{"compound": "wurtzite GaN", "space_group": "P63mc", "system": "Al on Ga's site next to interstitial N, charge -1", "method": "DFT (r2SCAN)", "remark": "such values missed their lab check", "initial-state chemical shift of the nitrogen 1s binding energy for one atom 0.9 Å from the centre of the defect, referenced to the perfect lattice [eV]": -1.51, "initial-state chemical shift of the nitrogen 1s binding energy for one atom 1.5 Å from the centre of the defect, referenced to the perfect lattice [eV]": -0.69, "initial-state chemical shift of the nitrogen 1s binding energy for one atom 2.1 Å from the centre of the defect, referenced to the perfect lattice [eV]": -1.11, "initial-state chemical shift of the nitrogen 1s binding energy for one atom 2.3 Å from the centre of the defect, referenced to the perfect lattice [eV]": -0.63, "initial-state chemical shift of the nitrogen 1s binding energy for one atom 2.7 Å from the centre of the defect, referenced to the perfect lattice [eV]": -0.74, "initial-state N 1s BE shift vs. pristine bulk (one atom at 3.2 Å from the defect center, lower-valued of 2 distinct environments there) [eV]": -0.92}
{"compound": "β-silicon nitride", "system": "interstitial nitrogen, charge -1, on the N site with 3 Si at 1.73 to 1.74 Å", "method": "DFT (r2SCAN)", "remark": "such values missed their lab check", "initial-state chemical shift of the nitrogen 1s binding energy for one atom 0.0 Å from the centre of the defect, referenced to the perfect lattice [eV]": -0.63, "initial-state chemical shift of the nitrogen 1s binding energy for one atom 1.5 Å from the centre of the defect, referenced to the perfect lattice [eV]": -0.48, "initial-state chemical shift of the nitrogen 1s binding energy for one atom 2.3 Å from the centre of the defect, referenced to the perfect lattice [eV]": -1.06, "initial-state chemical shift of the nitrogen 1s binding energy for one atom 2.5 Å from the centre of the defect, referenced to the perfect lattice [eV]": -0.83, "initial-state N 1s BE shift vs. pristine bulk (one atom at 2.7 Å from the defect center, lower-valued of 2 distinct environments there) [eV]": -0.76, "mean N 1s BE shift vs. defect-free bulk in the initial-state approximation (2 atoms 2.7 Å from the defect centre, higher-valued of 2 groups at this distance) [eV]": -0.55}